Crystal; Symmetry; Method; D(E_F) [per eV per atom]
intermetallic Ta2RuRh; C2/m; r2SCAN; 0.55
Th6AsSe2S3; C2/m; r2SCAN; 0.58
intermetallic Ta3NbMn2; P4/mmm; r2SCAN; 0.46
intermetallic Ti5Bi2; C2/m; r2SCAN; 0.84
intermetallic Ag6SnBi; Pmm2; r2SCAN; 0.25
MnPt8Al2; C2/m; r2SCAN; 0.64
intermetallic V2GaAl2; C2/c; r2SCAN; 0.43
Ti6GeSi2; P-62m; r2SCAN; 0.57
intermetallic LaFeAl5; P4/mmm; r2SCAN; 0.26
hafnium rhodium boride Hf2Rh6B; Fm-3m; r2SCAN; 0.61
Nb5Ru6Ga; C2/m; r2SCAN; 0.72
manganese distannide; I4/mcm; r2SCAN; 0.43
Zr2AlN MAX phase; -; r2SCAN; 0.37
intermetallic Ti4Mn3Au; P4/mmm; r2SCAN; 0.62
MgMn2Au4Al; P4/mmm; r2SCAN; 0.31
tungsten germanide W3Ge; Pm-3n; r2SCAN; 0.41